Simulation summary

Task: estimate the r2SCAN+rVV10 result for CsYbCl3 [Pm-3m].
Answer: bulk modulus 31 GPa

Q: What does DD-r2SCANH give for KSi2BO6 [R3]?
A: The smallest vertical gap relative to the band gap Eg, both from DD-r2SCANH is 0.04 eV.

Q: What does DFT (r2SCAN) give for Be2PdS3 [P-4m2]?
A: The heat of formation is -0.96 eV atom⁻¹.

Q: What does DFT (r2SCAN) give for LaNpF6 [Amm2] (remark: the magnetic order is undecided)?
A: The maximum on-site magnetic moment is 3.51 μB, the magnetization is 0.43 T and the energetic preference for ferromagnetism over the lowest-lying alternative ordering is 0.0 meV per magnetic atom.

Task: estimate the DFT (r2SCAN) result for YbIrB4 [Cmmm].
Answer: heat of formation -0.61 eV atom⁻¹

Q: What does DFT (r2SCAN) give for CsSrCrUO6 [F-43m]?
A: The mean atomic volume is 14.1 Å3/atom.

Q: What does r2SCAN+rVV10 give for HoScO2Cl2 [P21/c]?
A: The mean atomic volume is 19.1 Å3/atom.

Q: What does DFT (r2SCAN) give for scandium orthoniobate (ScNbO4) [Pc]?
A: The calculated density is 5.07 g cm⁻³ and the cohesive energy (E_coh) is 6.97 eV atom⁻¹.

Task: estimate the DFT (r2SCAN) result for K3Cu3MnF12 [P-1].
Answer: heat of formation -2.48 eV atom⁻¹

Task: estimate the DFT (r2SCAN) result for ScTiW2B6 [I41md].
Answer: calculated density 9.14 g cm⁻³, energy relative to the most stable decomposition products 23 meV per atom, cohesive energy (E_coh) 6.94 eV atom⁻¹ and DOS at the Fermi level 0.18 per eV per atom

Task: estimate the r2SCAN+U result for Rb2Co2O5 [C2].
Answer: maximum on-site magnetic moment 2.75 μB, magnetization 0.00 T and energetic preference for ferromagnetism over the lowest-lying alternative ordering -451 meV per magnetic atom

Task: estimate the r2SCAN+U result for MnFeTi2O6 [P1].
Answer: heat of formation -2.72 eV atom⁻¹